compound & symmetry & case & functional & substitution energy [eV] \\
\hline
pyrochlore La2Hf2O7 & - & substitutional N on the O site (N_O) (next to 4 La), substituted fraction x = 1/28 & DFT-PBE & 6.0 \\
Ti6CN5 & P-1 & substitutional O on the N site (O_N) (site 1 of 3), substituted fraction x = 1/10 & MACE-MPA-0 (machine-learned potential) & -1.7 \\